- decomposition of surface-bound CH2NH2 to surface-bound CH2NH and hydrogen adatom on Ru(0001): harmonic transition-state theory on optB88-vdW//rev-vdW-DF2 (remark: the same calculation in rev-vdW-DF2 missed its lab check on barriers) log10 of the forward rate constant in s⁻¹ (200 °C) 2.9, log10 of the forward rate constant in s⁻¹ (300 °C) 4.7, log10 of the forward rate constant in s⁻¹ (400 °C) 6.0, log10 of the backward rate constant in s⁻¹ (300 °C, per site at unit coverages) 1.6